Relaxed structures from a DFT study of interstitial F at the Lomer edge dislocation in Ge (Fd-3m)

They can include metastable forms and reference structures, such as a clean host or a free molecule. Learned potentials proposed many of the starting structures, and made any amorphous part.

The defect in the dipole's cell (FGe560, charge +1), relaxed in r2SCAN:
561
Lattice="19.962 -20.1924 -2.0262 19.9653 20.1924 1.9898 0 0 16.0607" pbc="T T T"
Ge 20.084 -18.015 -0.004
Ge 22.181 -16.575 -0.017
Ge 18.252 -16.473 0.015
Ge 20.495 -12.255 -0.015
Ge 24.5 -12.268 -0.023
Ge 16.584 -12.205 -0.012
Ge 12.655 -12.083 -0.012
Ge 10.64 -10.761 -0.011
Ge 14.658 -10.76 -0.014
Ge 18.557 -10.788 -0.015
Ge 22.503 -10.811 -0.021
Ge 26.567 -10.849 -0.025
Ge 8.644 -6.772 -0.008
Ge 12.638 -6.77 -0.012
Ge 16.513 -6.607 -0.014
Ge 20.385 -6.491 -0.02
Ge 24.414 -6.453 -0.024
Ge 28.529 -6.328 -0.028
Ge 32.644 -6.321 -0.03
Ge 10.64 -5.473 -0.01
Ge 6.78 -5.264 -0.008
Ge 14.502 -5.264 -0.012
Ge 18.347 -5.055 -0.017
Ge 22.324 -5.032 -0.021
Ge 26.383 -4.959 -0.025
Ge 34.799 -4.968 -0.032
Ge 30.578 -4.811 -0.028
Ge 9.405 -1.312 -0.01
Ge 11.893 -1.314 -0.011
Ge 5.663 -0.823 -0.004
Ge 15.648 -0.82 -0.016
Ge 32.78 -0.841 -0.033
Ge 1.672 -0.749 -0.001
Ge 19.678 -0.745 -0.018
Ge 23.713 -0.692 -0.021
Ge 37.664 -0.725 -0.036
Ge 27.814 -0.558 -0.025
F 34.574 -0.042 -0.021
Ge 19.698 -19.434 1.994
Ge 18.387 -15.085 2.024
Ge 22.345 -15.146 1.993
Ge 20.419 -13.668 2.002
Ge 24.432 -13.732 1.986
Ge 16.512 -13.58 1.992
Ge 10.641 -9.426 1.997
Ge 14.657 -9.421 1.994
Ge 18.554 -9.395 1.993
Ge 22.495 -9.363 1.988
Ge 26.56 -9.349 1.983
Ge 30.601 -9.34 1.981
Ge 8.628 -8.102 1.999
Ge 12.652 -8.1 1.995
Ge 16.581 -7.977 1.994
Ge 20.482 -7.916 1.99
Ge 24.495 -7.917 1.985
Ge 28.57 -7.838 1.985
Ge 10.642 -4.173 1.998
Ge 6.87 -3.904 2
Ge 14.417 -3.904 1.996
Ge 18.164 -3.639 1.99
Ge 22.142 -3.6 1.987
Ge 26.246 -3.499 1.984
Ge 34.924 -3.492 1.963
Ge 30.522 -3.322 2.013
Ge 8.871 -2.597 1.998
Ge 12.415 -2.601 1.998
Ge 5.195 -2.216 2.003
Ge 16.092 -2.217 1.992
Ge 20.039 -2.152 1.989
Ge 24.054 -2.11 1.987
Ge 37.142 -2.093 1.98
Ge 28.209 -1.974 1.991
Ge 8.284 1.973 2.002
Ge 13.015 1.971 1.994
Ge 4.125 2.118 2.009
Ge 17.182 2.114 1.99
Ge 21.2 2.159 1.987
Ge 25.15 2.223 1.985
Ge 28.819 2.628 1.997
Ge 32.389 2.561 1.988
Ge 10.648 3.242 1.999
Ge 6.316 3.501 2.002
Ge 14.984 3.497 1.994
Ge 19.096 3.604 1.99
Ge 23.076 3.645 1.987
Ge 26.814 3.922 1.987
Ge 34.375 3.906 1.965
Ge 30.626 4.162 1.976
Ge 8.619 7.827 2
Ge 12.67 7.827 1.997
Ge 16.752 7.922 1.993
Ge 20.763 7.924 1.988
Ge 24.663 7.986 1.984
Ge 28.597 8.103 1.98
Ge 10.643 9.333 1.998
Ge 14.681 9.344 1.995
Ge 18.751 9.373 1.991
Ge 22.69 9.405 1.985
Ge 26.591 9.426 1.982
Ge 24.735 13.585 1.983
Ge 16.824 13.741 1.993
Ge 20.858 13.705 1.989
Ge 22.898 15.137 1.986
Ge 18.913 15.162 1.99
Ge 32.842 -2.096 2.069
Ge 36.155 2.334 2.077
Ge 20.052 -18.028 4.001
Ge 22.158 -16.586 3.995
Ge 18.174 -16.544 3.999
Ge 20.496 -12.252 4.008
Ge 24.499 -12.268 3.994
Ge 16.578 -12.208 4
Ge 12.654 -12.084 4.004
Ge 10.64 -10.762 4.005
Ge 14.656 -10.76 4.002
Ge 18.553 -10.791 3.999
Ge 22.504 -10.809 3.999
Ge 26.567 -10.849 3.992
Ge 8.645 -6.773 4.007
Ge 12.637 -6.77 4.003
Ge 16.512 -6.607 4.001
Ge 20.384 -6.49 3.996
Ge 24.415 -6.451 3.992
Ge 28.528 -6.333 4.001
Ge 32.652 -6.314 3.987
Ge 10.64 -5.473 4.005
Ge 6.781 -5.265 4.007
Ge 14.502 -5.264 4.003
Ge 18.347 -5.055 3.998
Ge 22.324 -5.033 3.995
Ge 26.386 -4.958 3.994
Ge 34.81 -4.952 3.982
Ge 30.572 -4.821 4.021
Ge 9.398 -1.311 4.006
Ge 11.889 -1.311 4.005
Ge 5.641 -0.821 4.011
Ge 15.648 -0.82 3.999
Ge 1.613 -0.744 4.014
Ge 19.678 -0.745 3.997
Ge 23.715 -0.692 3.995
Ge 37.507 -0.684 3.986
Ge 27.813 -0.554 3.996
Ge 33.359 -0.561 3.981
Ge 7.868 0.557 4.009
Ge 13.421 0.556 4.002
Ge 3.768 0.698 4.013
Ge 17.523 0.697 3.998
Ge 21.561 0.751 3.995
Ge 25.588 0.826 3.994
Ge 35.622 0.816 3.986
Ge 29.342 1.316 3.99
Ge 31.832 1.305 4.002
Ge 10.647 4.777 4.006
Ge 6.441 4.961 4.011
Ge 14.854 4.958 4.002
Ge 18.917 5.038 3.998
Ge 22.895 5.062 3.994
Ge 26.737 5.278 3.995
Ge 34.462 5.265 3.982
Ge 30.615 5.471 3.984
Ge 8.596 6.31 4.008
Ge 12.696 6.309 4.005
Ge 16.825 6.455 4.001
Ge 20.856 6.497 3.996
Ge 24.726 6.62 3.994
Ge 28.613 6.769 3.985
Ge 32.604 6.78 3.985
Ge 14.681 10.847 4.003
Ge 18.753 10.826 3.999
Ge 22.692 10.799 3.992
Ge 26.591 10.766 3.99
Ge 24.666 12.214 3.991
Ge 16.748 12.274 4.001
Ge 20.761 12.277 3.995
Ge 12.663 12.358 4.007
Ge 19.093 16.597 3.997
Ge 23.085 16.553 3.996
Ge 21.209 18.044 3.995
Ge 19.686 -19.442 6.004
Ge 22.335 -15.152 6.002
Ge 18.352 -15.126 6.006
Ge 20.395 -13.694 6.003
Ge 24.424 -13.737 5.998
Ge 16.513 -13.579 6.009
Ge 10.641 -9.426 6.012
Ge 14.656 -9.42 6.009
Ge 18.551 -9.397 6.007
Ge 22.499 -9.357 6.001
Ge 26.56 -9.35 6.001
Ge 30.604 -9.338 5.996
Ge 8.628 -8.103 6.014
Ge 12.651 -8.1 6.011
Ge 16.581 -7.976 6.009
Ge 20.48 -7.917 6.004
Ge 24.498 -7.914 6.001
Ge 28.57 -7.842 6.005
Ge 10.642 -4.173 6.013
Ge 6.87 -3.904 6.015
Ge 14.416 -3.903 6.011
Ge 18.165 -3.638 6.005
Ge 22.145 -3.599 6.002
Ge 26.256 -3.494 5.999
Ge 34.949 -3.494 5.992
Ge 30.593 -3.244 5.998
Ge 8.87 -2.597 6.013
Ge 12.414 -2.599 6.012
Ge 5.193 -2.218 6.018
Ge 16.092 -2.217 6.007
Ge 20.041 -2.152 6.005
Ge 24.059 -2.109 6.002
Ge 37.148 -2.11 5.988
Ge 28.226 -1.97 6
Ge 32.974 -1.979 5.994
Ge 8.277 1.972 6.017
Ge 13.014 1.971 6.009
Ge 4.109 2.115 6.021
Ge 17.182 2.114 6.005
Ge 21.2 2.159 6.002
Ge 25.148 2.224 6.001
Ge 36.057 2.228 5.991
Ge 28.828 2.607 5.998
Ge 32.377 2.6 6
Ge 10.645 3.24 6.013
Ge 6.306 3.498 6.017
Ge 14.983 3.497 6.01
Ge 19.095 3.604 6.006
Ge 23.075 3.646 6.002
Ge 26.824 3.91 5.997
Ge 34.376 3.907 5.992
Ge 30.605 4.175 5.995
Ge 8.619 7.827 6.016
Ge 12.67 7.827 6.012
Ge 16.752 7.922 6.008
Ge 20.763 7.925 6.003
Ge 24.662 7.988 6.001
Ge 28.597 8.101 5.993
Ge 10.643 9.333 6.015
Ge 14.682 9.344 6.011
Ge 18.751 9.373 6.006
Ge 22.689 9.406 6.001
Ge 26.592 9.425 5.996
Ge 24.736 13.583 5.999
Ge 16.824 13.744 6.006
Ge 20.858 13.705 6.003
Ge 22.899 15.135 6.002
Ge 18.916 15.163 6.005
Ge 20.052 -18.028 8.008
Ge 22.158 -16.586 8.007
Ge 18.174 -16.544 8.011
Ge 20.494 -12.254 8.001
Ge 24.497 -12.271 8.004
Ge 16.578 -12.208 8.016
Ge 12.654 -12.084 8.017
Ge 26.563 -10.855 8.004
Ge 10.64 -10.762 8.02
Ge 14.656 -10.76 8.016
Ge 18.553 -10.791 8.014
Ge 22.502 -10.811 8.003
Ge 8.645 -6.773 8.022
Ge 12.638 -6.77 8.018
Ge 16.513 -6.606 8.016
Ge 20.386 -6.49 8.01
Ge 24.42 -6.449 8.007
Ge 28.546 -6.313 8.003
Ge 32.655 -6.309 8.001
Ge 10.64 -5.473 8.02
Ge 6.781 -5.264 8.022
Ge 14.502 -5.263 8.018
Ge 18.348 -5.055 8.013
Ge 22.326 -5.032 8.01
Ge 26.391 -4.956 8.006
Ge 34.815 -4.96 7.998
Ge 30.599 -4.782 8.002
Ge 9.397 -1.311 8.021
Ge 11.889 -1.311 8.02
Ge 5.638 -0.821 8.026
Ge 15.648 -0.82 8.014
Ge 1.607 -0.744 8.028
Ge 19.679 -0.745 8.012
Ge 23.717 -0.692 8.009
Ge 37.494 -0.688 7.994
Ge 27.818 -0.553 8.005
Ge 33.383 -0.553 7.998
Ge 7.865 0.556 8.024
Ge 13.421 0.556 8.017
Ge 3.763 0.696 8.028
Ge 17.523 0.697 8.013
Ge 21.561 0.751 8.01
Ge 25.591 0.826 8.008
Ge 35.615 0.824 7.996
Ge 29.352 1.313 8.002
Ge 31.844 1.308 8.002
Ge 10.645 4.776 8.021
Ge 6.436 4.959 8.024
Ge 14.854 4.958 8.017
Ge 18.917 5.038 8.013
Ge 22.894 5.064 8.009
Ge 26.741 5.272 8.004
Ge 34.467 5.271 8
Ge 30.606 5.478 8.002
Ge 8.593 6.307 8.022
Ge 12.695 6.308 8.019
Ge 16.825 6.455 8.016
Ge 20.855 6.498 8.012
Ge 24.729 6.615 8.006
Ge 28.608 6.775 8.004
Ge 32.602 6.777 8
Ge 14.683 10.848 8.018
Ge 18.753 10.827 8.013
Ge 22.691 10.8 8.008
Ge 26.593 10.764 8.005
Ge 24.668 12.212 8.006
Ge 16.749 12.276 8.015
Ge 20.762 12.279 8.01
Ge 12.668 12.361 8.022
Ge 19.103 16.595 8.013
Ge 23.086 16.553 8.01
Ge 21.208 18.04 8.01
Ge 19.698 -19.434 10.016
Ge 18.385 -15.087 9.989
Ge 22.344 -15.147 10.011
Ge 20.418 -13.67 10.006
Ge 24.431 -13.734 10.011
Ge 16.512 -13.58 10.025
Ge 10.642 -9.426 10.027
Ge 14.657 -9.422 10.024
Ge 18.554 -9.395 10.021
Ge 22.495 -9.363 10.013
Ge 26.558 -9.352 10.007
Ge 30.603 -9.339 10.008
Ge 8.628 -8.103 10.03
Ge 12.652 -8.1 10.026
Ge 16.581 -7.977 10.023
Ge 20.482 -7.917 10.018
Ge 24.495 -7.918 10.012
Ge 28.569 -7.843 10.002
Ge 10.642 -4.173 10.028
Ge 6.87 -3.904 10.029
Ge 14.416 -3.903 10.026
Ge 18.165 -3.638 10.02
Ge 22.145 -3.599 10.017
Ge 26.256 -3.494 10.012
Ge 34.949 -3.494 10.005
Ge 30.592 -3.244 10.006
Ge 8.87 -2.597 10.028
Ge 12.414 -2.599 10.027
Ge 5.193 -2.218 10.033
Ge 16.092 -2.217 10.022
Ge 20.041 -2.152 10.02
Ge 24.059 -2.109 10.016
Ge 37.148 -2.11 10
Ge 28.225 -1.971 10.01
Ge 32.974 -1.979 10.001
Ge 8.277 1.972 10.031
Ge 13.014 1.971 10.024
Ge 4.109 2.115 10.034
Ge 17.182 2.114 10.02
Ge 21.2 2.159 10.017
Ge 25.148 2.224 10.014
Ge 36.056 2.227 10.002
Ge 28.828 2.607 10.007
Ge 32.376 2.599 10.003
Ge 10.644 3.24 10.028
Ge 6.306 3.497 10.031
Ge 14.983 3.497 10.025
Ge 19.095 3.604 10.021
Ge 23.075 3.646 10.017
Ge 26.824 3.91 10.01
Ge 34.376 3.907 10.008
Ge 30.605 4.175 10.009
Ge 8.619 7.826 10.029
Ge 12.671 7.826 10.027
Ge 16.752 7.922 10.023
Ge 20.762 7.926 10.018
Ge 24.661 7.988 10.012
Ge 28.597 8.102 10.014
Ge 10.644 9.332 10.028
Ge 14.682 9.344 10.025
Ge 18.751 9.375 10.022
Ge 22.689 9.406 10.014
Ge 26.591 9.425 10.015
Ge 24.737 13.583 10.014
Ge 16.829 13.741 10.024
Ge 20.86 13.704 10.019
Ge 22.9 15.135 10.017
Ge 18.918 15.162 10.02
Ge 20.084 -18.015 12.012
Ge 22.181 -16.575 12.02
Ge 18.251 -16.475 11.998
Ge 20.495 -12.255 12.023
Ge 24.499 -12.269 12.02
Ge 16.583 -12.205 12.029
Ge 12.655 -12.083 12.033
Ge 26.566 -10.85 12.018
Ge 10.64 -10.761 12.035
Ge 14.658 -10.76 12.032
Ge 18.557 -10.788 12.028
Ge 22.502 -10.811 12.022
Ge 8.645 -6.773 12.037
Ge 12.638 -6.77 12.033
Ge 16.513 -6.607 12.031
Ge 20.385 -6.491 12.025
Ge 24.415 -6.453 12.02
Ge 28.528 -6.333 12.005
Ge 32.651 -6.314 12.014
Ge 10.64 -5.473 12.035
Ge 6.781 -5.264 12.037
Ge 14.502 -5.264 12.033
Ge 18.347 -5.055 12.028
Ge 22.324 -5.033 12.024
Ge 26.384 -4.959 12.017
Ge 34.81 -4.953 12.013
Ge 30.572 -4.821 11.984
Ge 9.398 -1.311 12.036
Ge 11.889 -1.311 12.035
Ge 5.641 -0.821 12.041
Ge 15.648 -0.82 12.03
Ge 1.613 -0.744 12.043
Ge 19.678 -0.745 12.027
Ge 23.715 -0.692 12.023
Ge 37.507 -0.685 12.004
Ge 27.812 -0.553 12.014
Ge 33.358 -0.561 12.013
Ge 7.868 0.557 12.039
Ge 13.421 0.556 12.032
Ge 3.768 0.698 12.042
Ge 17.523 0.697 12.028
Ge 21.56 0.751 12.025
Ge 25.588 0.827 12.021
Ge 35.622 0.815 12.007
Ge 29.342 1.316 12.015
Ge 31.831 1.306 12.002
Ge 10.647 4.776 12.035
Ge 6.44 4.961 12.037
Ge 14.854 4.958 12.032
Ge 18.917 5.038 12.028
Ge 22.895 5.063 12.024
Ge 26.737 5.278 12.013
Ge 34.462 5.266 12.017
Ge 30.614 5.472 12.02
Ge 8.596 6.308 12.036
Ge 12.696 6.308 12.034
Ge 16.825 6.455 12.031
Ge 20.856 6.498 12.027
Ge 24.726 6.62 12.019
Ge 28.612 6.769 12.022
Ge 32.604 6.78 12.015
Ge 14.683 10.848 12.032
Ge 18.753 10.827 12.031
Ge 22.692 10.799 12.023
Ge 26.592 10.766 12.021
Ge 24.667 12.213 12.022
Ge 16.749 12.276 12.032
Ge 20.762 12.277 12.026
Ge 12.668 12.361 12.032
Ge 19.103 16.595 12.028
Ge 23.086 16.553 12.025
Ge 21.208 18.04 12.025
Ge 32.843 -2.097 13.925
Ge 36.153 2.334 13.914
Ge 19.791 -19.413 14.034
Ge 18.379 -15.097 14.037
Ge 22.346 -15.147 14.032
Ge 20.415 -13.675 14.034
Ge 24.433 -13.732 14.029
Ge 16.522 -13.572 14.039
Ge 10.641 -9.425 14.043
Ge 14.658 -9.421 14.039
Ge 18.554 -9.396 14.037
Ge 22.496 -9.363 14.031
Ge 26.559 -9.349 14.026
Ge 30.601 -9.34 14.023
Ge 8.628 -8.102 14.045
Ge 12.652 -8.1 14.041
Ge 16.582 -7.977 14.039
Ge 20.482 -7.917 14.034
Ge 24.495 -7.917 14.029
Ge 28.57 -7.839 14.022
Ge 10.642 -4.173 14.043
Ge 6.87 -3.904 14.044
Ge 14.417 -3.904 14.04
Ge 18.164 -3.639 14.035
Ge 22.142 -3.6 14.032
Ge 26.246 -3.499 14.027
Ge 34.925 -3.493 14.033
Ge 30.522 -3.322 13.991
Ge 8.871 -2.597 14.044
Ge 12.415 -2.601 14.042
Ge 5.195 -2.216 14.049
Ge 16.092 -2.217 14.037
Ge 20.039 -2.152 14.035
Ge 24.054 -2.109 14.031
Ge 37.142 -2.095 14.009
Ge 28.208 -1.973 14.019
Ge 8.284 1.972 14.045
Ge 13.015 1.971 14.04
Ge 4.125 2.118 14.047
Ge 17.182 2.114 14.036
Ge 21.2 2.159 14.032
Ge 25.15 2.223 14.03
Ge 28.819 2.628 14.006
Ge 32.389 2.562 14.015
Ge 10.648 3.241 14.043
Ge 6.316 3.501 14.045
Ge 14.984 3.497 14.04
Ge 19.096 3.604 14.036
Ge 23.076 3.645 14.032
Ge 26.814 3.922 14.02
Ge 34.375 3.908 14.034
Ge 30.625 4.163 14.028
Ge 8.619 7.826 14.043
Ge 12.67 7.826 14.041
Ge 16.752 7.922 14.039
Ge 20.763 7.924 14.034
Ge 24.663 7.987 14.029
Ge 28.597 8.103 14.028
Ge 10.643 9.332 14.042
Ge 14.682 9.344 14.04
Ge 18.751 9.373 14.037
Ge 22.69 9.405 14.031
Ge 26.591 9.426 14.029
Ge 24.736 13.584 14.029
Ge 16.824 13.744 14.042
Ge 20.859 13.704 14.035
Ge 22.899 15.136 14.032
Ge 18.917 15.162 14.035
Ge 13.422 0.556 16.047
Ge 17.523 0.697 16.043
Ge 21.559 0.751 16.04
Ge 25.588 0.823 16.038
Ge 36.178 1.124 16.026
Ge 31.75 1.329 16.032
Ge 29.281 1.36 16.032
Ge 14.854 4.958 16.047
Ge 18.917 5.038 16.043
Ge 22.896 5.062 16.039
Ge 26.74 5.275 16.034
Ge 34.473 5.28 16.03
Ge 30.614 5.47 16.032
Ge 12.696 6.308 16.049
Ge 16.826 6.455 16.046
Ge 20.857 6.497 16.042
Ge 24.729 6.617 16.036
Ge 28.613 6.769 16.034
Ge 32.603 6.78 16.031
Ge 14.681 10.847 16.048
Ge 18.753 10.826 16.045
Ge 22.692 10.799 16.039
Ge 26.591 10.767 16.036
Ge 24.666 12.214 16.037
Ge 16.748 12.274 16.046
Ge 20.761 12.277 16.042
Ge 12.663 12.358 16.046
Ge 19.093 16.596 16.045
Ge 23.085 16.553 16.04
Ge 21.209 18.044 16.041
Ge 7.881 0.558 16.054
Ge 3.802 0.702 16.058
Ge 10.647 4.776 16.051
Ge 6.442 4.961 16.054
Ge 8.597 6.31 16.052
